First-principles data

At the r²SCAN level, Co₂LiSi in Fm-3m (in the unit cell of MnCo₂Si) shows an average distance from each atom to its closest neighbor of 2.418 Å and a mean distance between the lithium site and the 8 closest atoms of 2.418 Å.

At the HSE06+D3 level, BiFTe in P3m1 (+1.6% strain along [11-20], no Poisson relaxation) shows an average distance from each atom to its closest neighbor of 2.676 Å, a smallest first-neighbour distance of fluorine of 2.520 Å and a largest F–ligand distance in the first coordination shell of 2.555 Å.

At the r²SCAN level, Ag₆AlZn in P-6m2 (in the unit cell of MgAg₆Al) shows an average distance from each atom to its closest neighbor of 2.856 Å and a mean distance between the zinc site and the 12 closest atoms of 2.880 Å.

According to HSE06+D3, indium monosulfide in R-3m (strained +4.5% in shear between [11-20] and [0001]) has an average distance from each atom to its closest neighbor of 2.516 Å, a smallest first-neighbour distance of sulfur of 2.516 Å and a largest S–ligand distance in the first coordination shell of 2.518 Å.

According to r²SCAN, magnesium cyanamide in R-3m (+3% strain along [0001], no Poisson relaxation) has an average distance from each atom to its closest neighbor of 1.480 Å, a smallest first-neighbour distance of nitrogen of 1.231 Å and a largest N–ligand distance in the first coordination shell of 1.231 Å.

At the r²SCAN level, kotulskite (palladium monotelluride) in P6₃/mmc (+2.4% equibiaxial strain in (10-10), other strain components zero) shows an average distance from each atom to its closest neighbor of 2.825 Å, a smallest first-neighbour distance of tellurium of 2.825 Å and a largest Te–ligand distance in the first coordination shell of 2.865 Å.

At the r²SCAN+D3(BJ) level, BiS₃Sb in Pmn2₁ (in the unit cell of BiSbSe₃) shows an average distance from each atom to its closest neighbor of 2.556 Å and an avg. 1NN shell distance (S site) of 2.684 Å.

At the r²SCAN level, BaF₅Sc in P4/mmm (in the unit cell of BaYF₅) shows an average distance from each atom to its closest neighbor of 2.391 Å and a mean distance between the scandium site and the 8 closest atoms of 2.256 Å.

At the r²SCAN level, Al₇As₂P₃Sb₂ in R3m (in the unit cell of Ga₇P₃As₂Sb₂) shows an average distance from each atom to its closest neighbor of 2.436 Å and a mean distance between the aluminum site and the 4 closest atoms of 2.477 Å.

According to HSE, HgMg₂SeTe₂ in Cm (in the unit cell of Cd₂HgSeTe₂) has an average distance from each atom to its closest neighbor of 2.718 Å and a mean distance between the magnesium site and the 4 closest atoms of 2.764 Å.

According to r²SCAN, NbTa₄W in C2/m (+1.6% equibiaxial strain in (010), other strain components zero) has an average distance from each atom to its closest neighbor of 2.824 Å, a smallest first-neighbour distance of niobium of 2.861 Å and a largest Nb–ligand distance in the first coordination shell of 2.871 Å.

According to r²SCAN, Rb2Li2CaZnSe4 in C222 (+1.12% shear strain between [010] and [001]) has an average distance from each atom to its closest neighbor of 2.768 Å, a smallest first-neighbour distance of selenium of 2.497 Å and a largest Se–ligand distance in the first coordination shell of 2.777 Å.